DFT results

When gaseous FeF3⁻ (quintet, anion of: iron trifluoride) is calculated with ωB97X-D3(BJ), the r(Fe-F) (center to ligand) is 1.860 angstrom and the F–Fe–F interatomic angle is 120 deg.
When gaseous FeF2⁺ (sextet, cation of: iron difluoride) is calculated with ωB97X-D3(BJ), the r(Fe-F) (center to ligand) is 1.690 angstrom and the F–Fe–F interatomic angle is 144 deg.